DFT results

H3PO4-mediated Si–O bond hydrolysis in Si(OSiH3)2F–OSiH3 (SiO2 cluster model) in water, with 3 extra explicit water molecules and 1 M etchant, via an associative route by ωB97M-V/SMD//B3LYP-D4 (remark: this method missed its lab check) -> E_elec rel. to isolated reactants (2nd intermediate, adduct) -8.1 kJ mol⁻¹